First-principles data

* zinc-blende GaAs (space group F-43m), N on As's site next to Sn on Ga's site, charge 0, spin 1/2, about C3v symmetry, nucleus: As with 3 Ga at 2.45 to 2.46 Å and 1 Sn at 2.67 Å, 4.31 Å from the atom with the most spin, mean of 3 alike: PBEsol on HSE06 geometries (remark: a mean over unlike nuclei or directions) CQ(⁷⁵As) 51.7 MHz, integrated spin magnetization in the atom's Voronoi volume 0.071 electrons
* wurtzite GaN (space group P63mc), As on N's site next to Sc on Ga's site, charge +2, spin 1, about Cs symmetry, nucleus: As with 3 Ga at 2.39 to 2.41 Å and 1 Sc at 2.52 Å, part of the defect and with the most spin: PBEsol on HSE06 geometries CQ(⁷⁵As) -209 MHz, integrated spin magnetization in the atom's Voronoi volume 0.610 electrons